Computed values

monoclinic C5H8Cl8V2O5 (P21/c) was studied in LDA, where its reciprocal of the direction-averaged inverse hole effective mass equals 5.493 m₀.
Within PBEsol, CuMoSe4 (P1) (P1 order with 50% unlike pairs) is found to have a ρ_calc of 6.830 g/cc, a mean nearest-neighbor separation of 2.436 angstrom, an a-axis length of 8.017 angstrom, a lattice parameter b of 8.278 angstrom and a cell parameter along the c axis of 8.624 angstrom.
rhombohedral LiO3U (R-3c) was studied in SevenNet-l3i5 (machine-learned potential), where its c44 equals 58.52 GPa, its Poisson's ratio (Voigt–Reuss–Hill average) equals 0.318, its polycrystalline longitudinal elastic wave velocity vl equals 4.978 km/s, its transverse sound velocity vt of the polycrystalline aggregate equals 2.572 km/s and its elastic-constant Debye temperature TD equals 363.1 K.
Within HSE06, LaTaN2O (Fmmm) (started as Fmmm) is found to have a formation energy from the elements of -2.09 eV per atom.